{"compound": "the gas-phase ligand exchange Ir(CH2CHCH2)(CO)3 + SiH3N(CH3)2 → Ir(N(CH3)2)(CO)3 + SiH3CH2CHCH2", "method": "r²SCAN-D4//ωB97X-D3(BJ)", "remark": "not checked against measurements", "heat of reaction ΔH at 298 K [kJ/mol]": 71.6}
{"compound": "Al2O3/GaN(0001) interface", "system": "N atom (bonded to 4 Ga at 1.90 to 2.00 Å; 2.5 Å from the defect's centre; 1.6 Å into the GaN from the interface at the Ga face (0001) of GaN) at interstitial H (charge -1; 0.1 Å into the amorphous Al2O3 from the interface at the Ga face (0001) of GaN) in a stack", "method": "PBEsol ΔSCF on HSE06 geometries", "remark": "atoms' shifts narrowly missed their lab check; one small model of the interface; the glass has partly ordered", "N 1s core-level shift (CLS) from the mean binding energy inside the GaN in the absence of the defect [eV]": -0.88, "initial-state contribution to the N 1s core-level shift relative to the mean line position inside defect-free GaN [eV]": -0.92, "ΔEB(N 1s), final-state component, referred to the average line inside the GaN in the defect-free structure [eV]": 0.04}
{"compound": "4H-SiC", "space_group": "P63mc", "system": "Sc_Si-Cl_C pair, 4H polytype, charge -1, spin 1/2, on the hexagonal site of C and the quasi-cubic site of Si, about C1 symmetry, nucleus: C with 4 Si at 1.86 to 1.90 Å, 4.37 Å from the atom with the most spin", "method": "r²SCAN on HSE06 geometries", "remark": "in a test radical the isotropic part was over 25% off the all-electron value", "A_iso(¹³C) [MHz]": 29.0, "¹³C anisotropic hyperfine parameter b (A∥ = a + 2b) [MHz]": 0.92}
{"compound": "amorphous indium zinc oxide with an atomic In:Zn ratio of 1:2", "system": "Zn atom (bonded to 4 O; 2.94 Å from the defect) at interstitial H (charge -1; as H on metal; nearest metals Zn at 1.7 Å, Zn at 1.7 Å, Zn at 2.6 Å, Zn at 2.7 Å and Zn at 2.9 Å)", "method": "HSE06 on r²SCAN geometries", "remark": "such values missed their lab check; a learned potential made the glass; usually not the lowest form at this charge; includes a lasting rearrangement of the glass", "⁶⁷Zn quadrupole coupling C_Q (eQV_zz/h) [MHz]": -19.0}
{"compound": "wurtzite AlN", "space_group": "P63mc", "system": "Sc on Al's site next to a vacancy of N, charge 0, spin 1/2, about Cs symmetry, nucleus: Al with 4 N at 1.87 to 1.90 Å, 5.35 Å from the atom with the most spin, mean of 2 alike", "method": "DD-PBE0 on HSE06 geometries", "aluminum-27 nuclear quadrupole coupling eQV_zz/h [MHz]": 2.06, "site spin magnetisation (Voronoi-cell integration) [electrons]": 0.008}
{"compound": "Pca2_1 HfO2 (001) slab in vacuum (6 cation layers)", "system": "zirconium substituted for hafnium in the surface cation layer on the negative polar side, 1 per 52 Å² (1×2) cell, each cell with 2 OH⁻ added on the positive side and 2 H⁺ on the negative, polar axis along c", "method": "r²SCAN+rVV10", "remark": "not checked against measurements", "mean change on doping in the bond vectors of cation layer 1, counted from the polarization's positive face [Å]": 0.00, "mean change on doping in the bond vectors of cation layer 2, counted from the polarization's positive face [Å]": 0.00, "mean change on doping in the bond vectors of cation layer 3, counted from the polarization's positive face [Å]": 0.00, "mean change on doping in the bond vectors of cation layer 4, counted from the polarization's positive face [Å]": 0.00, "mean change on doping in the bond vectors of cation layer 5, counted from the polarization's positive face [Å]": 0.01, "mean change on doping in the bond vectors of cation layer 6, counted from the polarization's positive face [Å]": 0.02}
{"compound": "amorphous Hf2Si2O5N2", "system": "reaction Hf-O + H2 → Hf-H + H-O of one molecule with one Hf-O bond, at one 2.21 Å bond picked for a low transition state, with the attacked Hf bonded to 6 O, and the leaving O to 3 Hf at angles of 99° and 137° to the bond", "method": "PBE0-D3(BJ) on r²SCAN+rVV10 geometries", "remark": "a learned potential made the glass; the attacked bond doesn't fully break", "theoretical Γ-point band gap of the product supercell [eV]": 4.97}
{"compound": "Ge(111), with one H on each top Ge atom", "system": "etch step (*Ge)SiBr3 + H(g) → *Ge• + SiHBr3(g) (H• breaking the last Si-Ge back bond, from the Si side), 1.25 nm² cell", "method": "HSE06-D3(BJ)//r²SCAN+rVV10", "remark": "this method missed its lab check on barriers; no saddle was found; semilocal DFT tends to lower or remove radicals' barriers", "overall activation barrier including product desorption (maximum energy increase from any state to a subsequent one) [eV]": 0.60}
{"compound": "a single As adatom on bare GaAs(110)", "method": "r²SCAN+rVV10", "remark": "this method missed its lab check on barriers; the search for paths was incomplete; a lower route may have been missed", "adatom migration barrier for hopping in the most favorable direction [eV]": 1.049, "adatom migration barrier for hopping in the second most favourable direction [eV]": 1.157}
{"compound": "gas-phase reaction MoCp2 + Si(NH2)(OSiH3)3 → MoH(NHSi(OSiH3)3)Cp2", "system": "second reactant: a molecular model of an amino group on oxide; surface modeled: silicon oxynitride", "method": "PW6B95-D3(BJ)//ωB97X-D3(BJ)", "remark": "not checked against measurements", "enthalpy of activation at 298 K (triplet pathway, from separated reactants) [kJ/mol]": 121.7}
{"compound": "Si dangling bond with two Si and one O back bonds near the Si(001)/Al2O3 interface", "system": "0.6 Å into the Si from interface 2, the lower (001) face of Si against Al2O3, total charge 0, reaction: Si-H + H2O → Si-OH + H2", "method": "r²SCAN", "remark": "one path at one site in one model; not checked against measurements", "initial-state energy relative to the isolated neutral passivated site and gas-phase H2O [eV]": -0.84, "transition-state energy relative to the isolated neutral passivated site and gas-phase H2O [eV]": 0.50, "product-state energy referenced to the isolated neutral passivated defect and gaseous H2O [eV]": -0.95}
{"compound": "rock-salt NbC", "space_group": "Fm-3m", "method": "r²SCAN + SOC + Boltzmann transport", "remark": "the same calculation in r2SCAN missed its lab check", "phonon contribution to the electrical resistivity at 295 K [micro-ohm cm]": 24.7, "phonon contribution to the electrical resistivity at 373 K [micro-ohm cm]": 32.2}